formula & symmetry & system & functional & remark & adsorption energy per N atom (against ½ N2, negative if bound, without zero-point energy) [eV] \\
\hline
CuAl$_2$ & I4/mcm & free-standing (101) slab, 0.75 nm thick,, 12-atomic-layer slab, Al-terminated on both sides, unrelaxed spacing of 0.34 Å to the subsurface Cu layer, ordered N adlayer of 4.3 atoms/nm² on the top surface & RPBE on rescaled r²SCAN geometries & not checked against measurements; partly reconstructed from the ideal cut & -0.28 \\
Rh & Fm$\bar{3}$m & free-standing (110) slab, 1.21 nm thick,, 9 atomic layers thick, top surface covered by an ordered nitrogen overlayer at 9.8 atoms nm⁻² & RPBE on rescaled r²SCAN geometries & not checked against measurements & 0.32 \\
CoSi & P213 & free-standing 0.76 nm thick (111) film, 12 atomic layers, unlike faces with the top one Co-terminated and cut 0.71 Å above the next Si layer, with 3 N atoms/nm² adsorbed in an ordered layer on the top face & PBEsol on rescaled r²SCAN geometries & not checked against measurements & -0.30 \\
CoSi$_2$ & Fm$\bar{3}$m & free-standing (110) slab, 1.13 nm thick,, 6 atomic layers thick, top surface covered by an ordered nitrogen overlayer at 5 atoms nm⁻² & PBEsol on rescaled r²SCAN geometries & not checked against measurements & 0.02 \\
NiSi & Pnma & free-standing (010) slab, 3 nm thick,, 18 atomic layers thick, top surface covered by an ordered nitrogen overlayer at 3.5 atoms nm⁻² & r2SCAN meta-GGA & not checked against measurements & -1.14 \\